{"compound": "Si(111) with one Si-H bond per outermost atom, of which 7.8 per nm² are converted to Si-Cl", "system": "recoil ejection of Cl from the surface, kick along the outward normal to the Cl atom, which has 1 Cl-Si bond to the surface and is outermost, 1.15 nm² cell at 0 K", "method": "r2SCAN molecular dynamics", "remark": "this method missed its lab check on differences between elements' cohesive energies; from the kinematics of one elastic head-on hit from behind, so not a sputtering threshold", "kinematic minimum of the He ion energy for producing the threshold recoil [eV]": 13.3, "kinematic minimum of the Ne ion energy for producing the threshold recoil [eV]": 5.25, "kinematic minimum of the Ar ion energy for producing the threshold recoil [eV]": 4.87, "kinematic minimum of the Kr ion energy for producing the threshold recoil [eV]": 5.81, "kinematic minimum of the Xe ion energy for producing the threshold recoil [eV]": 7.25, "threshold incident electron energy Eth for knock-on ejection [keV]": 73.2}
{"compound": "F/TiN(100) at a coverage of 22.4 atoms/nm² on the initially bare surface", "system": "recoil ejection of F from the surface, kick along the outward normal to the F atom, which has 1 F-Ti bond to the surface and is outermost, 0.71 nm² cell at 0 K", "method": "r2SCAN molecular dynamics", "remark": "not checked against measurements; from the kinematics of one elastic head-on hit from behind, so not a sputtering threshold", "kinematic minimum of the He ion energy for producing the threshold recoil [eV]": 10.0, "kinematic minimum of the Ne ion energy for producing the threshold recoil [eV]": 5.78, "kinematic minimum of the Ar ion energy for producing the threshold recoil [eV]": 6.61, "kinematic minimum of the Kr ion energy for producing the threshold recoil [eV]": 9.58, "kinematic minimum of the Xe ion energy for producing the threshold recoil [eV]": 13.1, "threshold incident electron energy Eth for knock-on ejection [keV]": 47.7}
{"compound": "pristine W(110) after an uptake of 4.7 O atoms nm⁻²", "system": "recoil ejection of O from the surface, kick along the outward normal to the O atom, which has 3 O-W bonds to the surface and lies 0.01 Å below the highest atom, 0.85 nm² cell at 0 K", "method": "r2SCAN molecular dynamics", "remark": "this method missed its lab check on differences between elements' cohesive energies; from the kinematics of one elastic head-on hit from behind, so not a sputtering threshold", "kinematic minimum of the He ion energy for producing the threshold recoil [eV]": 11.8, "kinematic minimum of the Ne ion energy for producing the threshold recoil [eV]": 7.67, "kinematic minimum of the Ar ion energy for producing the threshold recoil [eV]": 9.27, "kinematic minimum of the Kr ion energy for producing the threshold recoil [eV]": 14.1, "kinematic minimum of the Xe ion energy for producing the threshold recoil [eV]": 19.5, "threshold incident electron energy Eth for knock-on ejection [keV]": 52.5}